DFT results

Crystal & Space group & experimental value & Theory & Heat of formation [eV atom⁻¹] \\
\hline
fluorite-type BaBr$_{2}$ & Fm$\bar{3}$m, #225 & BaBr2 (Pnma): formation enthalpy = -758 kJ/mol (298 K) & r2SCAN+rVV10 & -2.5 \\
RaBaCuSi & Pmmn, #59 & - & r2SCAN & -0.2 \\
Ra$_{2}$BaZrO$_{5}$ & P4/mmm, #123 & - & r2SCAN & -3.1 \\
RbPbBiF$_{6}$ & I4mm, #107 & - & r2SCAN & -2.7 \\